Calculated properties

ZrTi2GeO8 (No. 21), neutral Ti on the Zr site (Ti_Zr), 72-atom supercell, elemental reference states by HSE (remark: doubtful: two programs disagree under PBEsol) => E_f 0.78 eV
Zr3MnAl3Si2 (No. 189) by SevenNet-l3i5 (machine-learned potential) => lowest optical-branch frequency at the BZ center (negative for an imaginary mode) 111.2 cm-1
CoCu3Al (I4mm), (110) surface, 3.8 Å film by GGA-PBEsol => D(E) averaged from about 0.2 eV below to about 0.2 eV above EF 0.531 states/eV per atom, spin polarization ratio near the Fermi energy -25.91 %, highest spin magnetic moment among all atomic sites 1.853 μ_B
Rh3PtGa2 (No. 10), neutral Ga on the Pt site (Ga_Pt), simulation box of 24 atoms by SG4 => D(E) averaged from about 0.4 eV below to about 0.4 eV above EF 0.641 states/eV per atom
Mo3WCr2Pd2N2 (Fmmm) by r²SCAN (remark: doubtful) => magnetization M 0.25 Bohr magnetons per atom
Mg5Rh6Bi (No. 65), (010) slab, 13.2 Å thin film by GGA-PBEsol => γ_surf 1.81 J m-2
Sr5SnSe6 (No. 12), (010) slab, 13.1 Å thin film by HSE => E_vac − E_VBM 3.86 eV
Y6Zn5Al (No. 65), (010) slab, 7.5 Å thin film by GGA-PBEsol => γ_surf 1.15 J m-2
TiMn2S6 (No. 164) by r²SCAN => computed gap between the highest occupied and lowest unoccupied levels 0.152 eV
α-Sr2VO4 (No. 139), vanadium-site Sb (Sb_V), on 1 of 5 sublattice sites by r²SCAN+rVV10 => D(E) averaged from about 0.4 eV below to about 0.4 eV above EF 0.151 states/eV per atom, spin polarization ratio near the Fermi energy 99.27 %, total magnetic moment per cell 5 μ_B, highest spin magnetic moment among all atomic sites 1.018 μ_B
IrCo3Si2 (Pmc21), neutral Si vacancy (10-fold site), 24-atom cell, from the pure elements by HSE (remark: doubtful: it includes the strain energy of another functional's geometry) => E_f 1.40 eV
CaSn2S5 (No. 59), sheet, 3 monolayers by N12 => electron effective mass 0.31 m0
LaMn3Ge2 (No. 194), (10-10) slab, 10.5 Å thin film by r²SCAN (remark: doubtful: the cell isn't fully relaxed) => E_vac − EF 4.18 eV
HfTa4Nb2C7 (No. 2), neutral interstitial H atom (H_i), 28-atom supercell, elemental reference states by optB88-vdW (remark: doubtful: it includes the strain energy of another functional's geometry) => E_f 1.85 eV
ZrAuCu (No. 107) by DFT-LDA => D(E) averaged from about 0.2 eV below to about 0.2 eV above EF 0.552 states/eV per atom, average Fermi velocity 2.311 10⁵ m/s
ZrTeHI (No. 160), sheet, 1 layer thick by r²SCAN+D3(BJ) => formation energy -0.99 eV/atom